Computed values

Crystal; Symmetry; Case; Functional; Result
monoclinic Si2CO6; C2, monoclinic; (001) in-plane biaxial strain of -1%; LDA; "longest center-to-vertex distance in the O coordination polyhedron 1.609 Å; out-of-plane strain ε⊥ for the (001) orientation 0.590 %"
monoclinic W3NbSi8; P2/m, monoclinic; -; RPBE; DOS near EF (about ±0.4 eV) 0.227 states/eV per atom
rhombohedral Re3FeSi4; R3, rhombohedral; -; GGA-PBE; E_form -0.33 eV atom⁻¹
trigonal Pb2CGe; P3m1, trigonal; -; MACE-MPA-0 (machine-learned potential); "Voigt–Reuss–Hill shear modulus 16.51 GPa; Hill-averaged Young's modulus 44.50 GPa; elastic constant C11 70.81 GPa; elastic constant C12 36.37 GPa; elastic constant C13 38.88 GPa; elastic constant C33 67.20 GPa"